First-principles data

| compound | system | method | remark | result |
|---|---|---|---|---|
| amorphous 4:2:3 indium-gallium-zinc oxide | O atom (bonded to 2 In and 1 Ga; 3.73 Å from the defect) at an O vacancy holding one H (charge -1; as H on metal; the missing O was bonded to 3 In; nearest metals In at 1.4 Å, In at 2.1 Å, In at 2.3 Å, Zn at 2.9 Å and Zn at 3.3 Å) | r2SCAN | such values missed their lab check; a learned potential made the glass; it may ionize in a larger cell; metals trap two of the electrons, and in HSE06 such forms are almost never as stable as charge +1 | NQCC C_Q for ¹⁷O 4.93 MHz; electric field gradient asymmetry parameter 0.53 |
| amorphous 1:2:1 indium-gallium-zinc oxide | O atom (bonded to 2 In and 1 Ga; to 2 In and 2 Ga without the defect; 2.67 Å from the defect) at interstitial H (charge -1; as H on metal; nearest metals Ga at 1.6 Å, Zn at 2.1 Å, Ga at 2.7 Å, Ga at 3.1 Å and Ga at 3.2 Å) | HSE06 on r2SCAN geometries | such values missed their lab check; a learned potential made the glass; usually not the lowest form at this charge; includes a lasting rearrangement of the glass; the sign means little, as η is near 1 | NQCC C_Q for ¹⁷O -2.99 MHz |
| a-InGaZnO₄ (low density, 5.53 g/cc) | O atom (bonded to 1 In, 1 Ga and 1 Zn; 3.77 Å from the defect) at interstitial H (charge -1; as a hydroxyl; nearest metals Zn at 2.4 Å, Ga at 2.4 Å, Ga at 2.5 Å, Ga at 2.6 Å and In at 2.7 Å) | LAK on r2SCAN geometries | such values missed their lab check; a learned potential made the glass; metals trap two of the electrons, and in HSE06 such forms are almost never as stable as charge +1; includes a lasting rearrangement of the glass | NQCC C_Q for ¹⁷O 4.64 MHz |
| In-Ga-O in the amorphous phase (In:Ga at. ratio 1:1) | O atom (bonded to 1 In and 2 Ga; 3.76 Å from the defect) at an O vacancy (charge +2; the missing O was bonded to 3 In and 1 Ga; nearest metals In at 2.2 Å, Ga at 2.3 Å, In at 2.5 Å, In at 2.6 Å and Ga at 3.8 Å) | LAK on r2SCAN geometries | such values missed their lab check; a learned potential made the glass | NQCC C_Q for ¹⁷O 4.29 MHz |
| amorphous 3:1:1 indium-gallium-zinc oxide | O atom (bonded to 1 In, 2 Ga and 1 Zn; 3.20 Å from the defect) at an O vacancy holding two H (charge +2; as one H on metal and a hydroxyl; the missing O was bonded to 3 In and 1 Ga; nearest metals Ga at 1.7 Å, In at 2.3 Å, In at 2.6 Å, In at 2.9 Å and In at 3.3 Å) | LAK on r2SCAN geometries | such values missed their lab check; a learned potential made the glass | NQCC C_Q for ¹⁷O 4.31 MHz |
| amorphous 1:3:6 indium-gallium-zinc oxide | O atom (neighbours Zn at 1.96 Å (which has 4 O), In at 2.05 Å (5 O), Zn at 2.09 Å (5 O), Zn at 2.27 Å (4 O); 2.55 Å from the defect) at interstitial H (charge -1; as H on metal; nearest metals Zn at 1.6 Å, Zn at 1.7 Å, Ga at 2.3 Å, Zn at 2.8 Å and In at 3.1 Å) | r2SCAN | such values missed their lab check; a learned potential made the glass; usually not the lowest form at this charge | NQCC C_Q for ¹⁷O -3.50 MHz; electric field gradient asymmetry parameter 0.52 |
| amorphous In2O3 | O atom (bonded to 5 In; to 4 In without the defect; 2.51 Å from the defect) at an O vacancy holding one H (charge +1; as H on metal; the missing O was bonded to 4 In; nearest metals In at 1.8 Å, In at 2.6 Å, In at 2.6 Å, In at 3.6 Å and In at 3.6 Å) | LAK on r2SCAN geometries | such values missed their lab check; a learned potential made the glass; includes a lasting rearrangement of the glass | NQCC C_Q for ¹⁷O 2.73 MHz |
| In-Zn-O in the amorphous phase (In:Zn at. ratio 1:1) | O atom (neighbours Zn at 1.97 Å (which has 3 O), In at 2.12 Å (5 O), In at 2.23 Å (5 O), In at 2.27 Å (6 O); 2.7 Å from the defect) at an O vacancy (charge +2; the missing O was bonded to 2 In and 2 Zn; nearest metals Zn at 2.3 Å, In at 2.5 Å, In at 2.7 Å, Zn at 3.1 Å and Zn at 3.2 Å) | LAK on r2SCAN geometries | such values missed their lab check; a learned potential made the glass | NQCC C_Q for ¹⁷O -1.92 MHz; electric field gradient asymmetry parameter 0.58 |
| amorphous Ga-Zn oxide (Ga:Zn = 1:2) | O atom (bonded to 1 Ga and 2 Zn at 1.80 to 2.02 Å), defect-free, quenched sample 2 | HSE06 on r2SCAN geometries | such values missed their lab check; a learned potential made the glass | NQCC C_Q for ¹⁷O 5.19 MHz |
| In-Ga-O in the amorphous phase (In:Ga at. ratio 3:1) | O atom (bonded to 3 In and 1 Ga; 2.90 Å from the defect) at interstitial H (charge -1; as a hydroxyl; nearest metals Ga at 2.4 Å, Ga at 2.5 Å, In at 2.7 Å, Ga at 2.8 Å and In at 3.0 Å) | HSE06 on r2SCAN geometries | such values missed their lab check; a learned potential made the glass; it may ionize in a larger cell; metals trap two of the electrons, and in HSE06 such forms are almost never as stable as charge +1; includes a lasting rearrangement of the glass; the sign means little, as η is near 1 | NQCC C_Q for ¹⁷O -2.28 MHz |
| In-Zn-O in the amorphous phase (In:Zn at. ratio 5:1) | O atom (bonded to 3 In at 2.06 to 2.27 Å), quenched structure 2, no defects | HSE06 on r2SCAN geometries | such values missed their lab check; a learned potential made the glass | NQCC C_Q for ¹⁷O 5.74 MHz |
| glassy Ga₂O₃ | O atom (bonded to 3 Ga; 2.82 Å from the defect) (the lower in coupling of 2 such) at an O vacancy (charge 0; the missing O was bonded to 3 Ga; nearest metals Ga at 1.4 Å, Ga at 1.6 Å, Ga at 2.1 Å, Ga at 3.0 Å and Ga at 3.4 Å) | r2SCAN | such values missed their lab check; a learned potential made the glass | NQCC C_Q for ¹⁷O 5.78 MHz; electric field gradient asymmetry parameter 0.76 |
| amorphous Ga-Zn oxide (Ga:Zn = 5:1) | O atom (bonded to 1 Ga and 2 Zn at 1.88 to 1.93 Å), defect-free, quenched sample 1 | r2SCAN | such values missed their lab check; a learned potential made the glass | NQCC C_Q for ¹⁷O 5.38 MHz; electric field gradient asymmetry parameter 0.50 |
| amorphous 5:1:6 indium-gallium-zinc oxide | O atom (bonded to 2 In and 2 Zn; 2.68 Å from the defect) at interstitial H (charge -1; as H on metal; nearest metals In at 2.1 Å, In at 2.2 Å, In at 2.2 Å, In at 2.9 Å and Zn at 2.9 Å) | r2SCAN | such values missed their lab check; a learned potential made the glass; usually not the lowest form at this charge | NQCC C_Q for ¹⁷O 3.06 MHz; electric field gradient asymmetry parameter 0.70 |
| In-Zn-O in the amorphous phase (In:Zn at. ratio 1:2) | O atom (bonded to 4 In; 2.73 Å from the defect) at an O vacancy holding two H (charge +2; as one H on metal and a hydroxyl; the missing O was bonded to 2 In and 2 Zn; nearest metals Zn at 2.0 Å, In at 2.1 Å, In at 2.6 Å, Zn at 3.0 Å and Zn at 3.0 Å) | r2SCAN | such values missed their lab check; a learned potential made the glass | NQCC C_Q for ¹⁷O 4.37 MHz; electric field gradient asymmetry parameter 0.28 |
| In-Zn-O in the amorphous phase (In:Zn at. ratio 2:1) | O atom (bonded to 2 In and 1 Zn; 3.27 Å from the defect) at an O vacancy (charge +2; the missing O was bonded to 3 In; nearest metals In at 2.1 Å, In at 2.6 Å, In at 3.4 Å, In at 3.5 Å and In at 3.5 Å) | LAK on r2SCAN geometries | such values missed their lab check; a learned potential made the glass | NQCC C_Q for ¹⁷O 4.58 MHz |
| amorphous In-Ga oxide (In:Ga = 1:5) | O atom (bonded to 3 Ga at 1.85 to 1.96 Å) (the higher in coupling of 2 such), defect-free, quenched sample 1 | HSE06 on r2SCAN geometries | such values missed their lab check; a learned potential made the glass | NQCC C_Q for ¹⁷O 5.14 MHz |
| amorphous 3:1:2 indium-gallium-zinc oxide | O atom (bonded to 2 In and 1 Ga at 1.83 to 2.15 Å), quenched structure 4, no defects | LAK on r2SCAN geometries | such values missed their lab check; a learned potential made the glass | NQCC C_Q for ¹⁷O 5.08 MHz |
| amorphous 1:1:4 indium-gallium-zinc oxide | O atom (bonded to 2 Ga and 2 Zn; 3.32 Å from the defect) at an O vacancy (charge 0; the missing O was bonded to 1 In, 1 Ga and 2 Zn; nearest metals Ga at 1.6 Å, Zn at 1.7 Å, In at 2.4 Å, Zn at 2.6 Å and Zn at 3.3 Å) | HSE06 on r2SCAN geometries | such values missed their lab check; a learned potential made the glass | NQCC C_Q for ¹⁷O 4.34 MHz |
| amorphous 5:1:3 indium-gallium-zinc oxide | O atom (bonded to 1 In, 1 Ga and 1 Zn; 2.71 Å from the defect) at interstitial H (charge -1; as H on metal; nearest metals Zn at 1.7 Å, In at 1.8 Å, Zn at 2.6 Å, Zn at 3.1 Å and Ga at 3.2 Å) | HSE06 on r2SCAN geometries | such values missed their lab check; a learned potential made the glass; usually not the lowest form at this charge | NQCC C_Q for ¹⁷O 3.82 MHz |
| amorphous In-Zn oxide (In:Zn = 1:3) | O atom (bonded to 2 In and 2 Zn at 1.98 to 2.30 Å), defect-free, quenched sample 3 | r2SCAN | such values missed their lab check; a learned potential made the glass | NQCC C_Q for ¹⁷O -2.76 MHz; electric field gradient asymmetry parameter 0.50 |
| Ga-Zn-O in the amorphous phase (Ga:Zn at. ratio 2:1) | O atom (bonded to 2 Ga and 1 Zn; 2.97 Å from the defect) at an O vacancy holding one H (charge +1; as H on metal; the missing O was bonded to 2 Ga and 1 Zn; nearest metals Ga at 1.8 Å, Zn at 2.2 Å, Ga at 2.8 Å, Ga at 3.1 Å and Ga at 3.3 Å) | LAK on r2SCAN geometries | such values missed their lab check; a learned potential made the glass | NQCC C_Q for ¹⁷O 3.86 MHz |
| amorphous In-Ga-Zn oxide (In:Ga:Zn = 2:1:1) | O atom (bonded to 1 In and 2 Ga; 3.16 Å from the defect) at an O vacancy (charge +2; the missing O was bonded to 1 In, 1 Ga and 2 Zn; nearest metals Zn at 1.9 Å, In at 2.4 Å, Zn at 2.8 Å, Ga at 2.8 Å and Ga at 3.6 Å) | LAK on r2SCAN geometries | such values missed their lab check; a learned potential made the glass; includes a lasting rearrangement of the glass | NQCC C_Q for ¹⁷O 5.17 MHz |
| amorphous 1:1:2 indium-gallium-zinc oxide | O atom (bonded to 1 Ga and 3 Zn; 3.23 Å from the defect) at interstitial H (charge +1; as a hydroxyl; nearest metals Zn at 2.5 Å, Zn at 2.6 Å, In at 2.8 Å, Zn at 2.8 Å and Zn at 2.9 Å) | HSE06 on r2SCAN geometries | such values missed their lab check; a learned potential made the glass | NQCC C_Q for ¹⁷O 3.56 MHz |
| amorphous 1:4:1 indium-gallium-zinc oxide | O atom (bonded to 2 In, 1 Ga and 1 Zn; to 1 In, 1 Ga and 1 Zn without the defect; 2.54 Å from the defect) at an O vacancy holding one H (charge -1; as H on metal; the missing O was bonded to 1 In and 2 Ga; nearest metals Ga at 1.5 Å, In at 1.6 Å, Ga at 2.3 Å, Ga at 3.3 Å and Zn at 3.6 Å) | HSE06 on r2SCAN geometries | such values missed their lab check; a learned potential made the glass; metals trap two of the electrons, and in HSE06 such forms are almost never as stable as charge +1 | NQCC C_Q for ¹⁷O -4.18 MHz |
| amorphous 10:1:1 indium-gallium-zinc oxide | O atom (bonded to 4 In; 3.86 Å from the defect) at an O vacancy (charge 0; the missing O was bonded to 2 In and 1 Zn; nearest metals In at 1.7 Å, In at 1.9 Å, Zn at 2.1 Å, In at 3.4 Å and In at 3.5 Å) | HSE06 on r2SCAN geometries | such values missed their lab check; a learned potential made the glass; it may ionize in a larger cell | NQCC C_Q for ¹⁷O 1.97 MHz |
| Ga-Zn-O in the amorphous phase (Ga:Zn at. ratio 1:5) | O atom (bonded to 4 Zn; 3.01 Å from the defect) at an O vacancy (charge 0; the missing O was bonded to 4 Zn; nearest metals Zn at 1.5 Å, Zn at 1.7 Å, Zn at 2.0 Å, Zn at 2.1 Å and Zn at 2.8 Å) | LAK on r2SCAN geometries | such values missed their lab check; a learned potential made the glass | NQCC C_Q for ¹⁷O 2.13 MHz |
| amorphous 2:2:1 indium-gallium-zinc oxide | O atom (bonded to 3 In and 1 Ga; to 2 In and 1 Ga without the defect; 2.71 Å from the defect) at interstitial H (charge -1; as H on metal; nearest metals In at 1.9 Å, In at 2.0 Å, Ga at 2.8 Å, Ga at 3.0 Å and In at 3.3 Å) | r2SCAN | such values missed their lab check; a learned potential made the glass; usually not the lowest form at this charge | NQCC C_Q for ¹⁷O -2.27 MHz; electric field gradient asymmetry parameter 0.88 |
| amorphous 1:3:2 indium-gallium-zinc oxide | O atom (neighbours Ga at 1.92 Å (which has 4 O), Ga at 1.93 Å (4 O), In at 2.14 Å (5 O); 2.51 Å from the defect) at an O vacancy (charge +2; the missing O was bonded to 1 In and 3 Ga; nearest metals Ga at 2.2 Å, In at 2.3 Å, Ga at 2.5 Å, Ga at 2.6 Å and Ga at 3.0 Å) | LAK on r2SCAN geometries | such values missed their lab check; a learned potential made the glass | NQCC C_Q for ¹⁷O 5.18 MHz; electric field gradient asymmetry parameter 0.56 |
| In-Zn-O in the amorphous phase (In:Zn at. ratio 1:5) | O atom (bonded to 4 Zn; 3.53 Å from the defect) at interstitial H (charge -1; as a hydroxyl; nearest metals Zn at 2.4 Å, Zn at 2.5 Å, In at 2.6 Å, Zn at 2.7 Å and In at 2.9 Å) | LAK on r2SCAN geometries | such values missed their lab check; a learned potential made the glass; it may ionize in a larger cell; metals trap two of the electrons, and in HSE06 such forms are almost never as stable as charge +1 | NQCC C_Q for ¹⁷O -0.89 MHz |